Simulation summary

We ran PET-OMAD-S (machine-learned potential) on hexagonal Hf5Si3 in P63/mcm and found that its V/N is 18.0 Å³ per atom. When tetragonal Al5CuMoW in P4/mmm (+0.8% biaxial strain in the (001) plane) is calculated with DFT-PBE (remark: doubtful), the relative change in the (001) interplanar spacing is -0.373 %. When monoclinic NbTiCN in Cm (+1.5% biaxial strain in the (001) plane, other dimensions held) is calculated with DFT-PBE, the average DOS within approximately ±0.4 eV of the Fermi level is 0.359 states/eV per atom. When cubic Li3OCl in Pm-3m is calculated with SevenNet-0 (machine-learned potential), the V/N is 11.9 Å³ per atom. We ran DFT-PBE on Sm2Fe14Ga3C2 in C2/m and found that its V/N is 13.0 Å³ per atom. When trigonal SiSSe in P3m1 (on the lattice of GeSSe) is calculated with optB88-vdW, the theoretical bandgap is 0.57 eV. We ran DFT (LDA) on cubic CeB6 in Pm-3m (remark: doubtful) and found that its average DOS within approximately ±0.2 eV of the Fermi level is 0.709 states/eV per atom and its spin polarisation in the vicinity of the Fermi level is 56.21 %. When ilmenite-type TiMnO3 (+1.12% shear strain between [1-100] and [11-20]) is calculated with DFT-PBE, the mean nearest-neighbour distance is 1.932 Å, the shortest Ti–neighbor distance in the first coordination shell is 1.890 Å and the maximum first-shell Ti–neighbour separation r_max is 2.122 Å. We ran DFT-PBEsol on tetragonal GaSc2N3 in I4/mmm and found that its V/N is 10.7 Å³ per atom. When rhombohedral SnZnLa2O6 in R-3 is calculated with DFT-PBEsol, the E_form is -2.60 eV/atom. We ran DFT-PBE on rhombohedral TaBiPb2O6 in R-3 and found that its bulk elastic modulus is 104 GPa. When rutile SnO2 is calculated with DFT-r2SCAN, the E_form is -1.90 eV/atom. As measured, SnO2 (P42/mnm) has a formation enthalpy of -581 kJ/mol, or -2.01 eV/atom (cassiterite, 298 K). When tetragonal SnPbO2 in P4/nmm is calculated with r²SCAN+rVV10, the bulk elastic modulus is 39 GPa. We ran DFT (LDA) on hexagonal TiO2 in P6222 (remark: doubtful) and found that its hole eff. mass (directional harmonic avg.) is 1.596 mₑ. Measurements on TiO2 (anatase, I41/amd) find a hole mass of 0.8 m_e. When hexagonal BiBaLi in P-62m (+2% uniaxial strain along [0001]) is calculated with SevenNet-0 (machine-learned potential), the wavenumber of the lowest-lying optical phonon at the Brillouin zone centre (negative if imaginary) is 29.85 cm^-1. We ran DFT-r2SCAN on trigonal HgCd5S3Se3 in P3m1 and found that its bulk elastic modulus is 55 GPa.